Simulation summary

trigonal Te [P3121], interstitial Pt by r2SCAN+rVV10 (remark: this charge state isn't settled) => nearest-neighbour Pt–Te distance, charge state +2 2.53 Å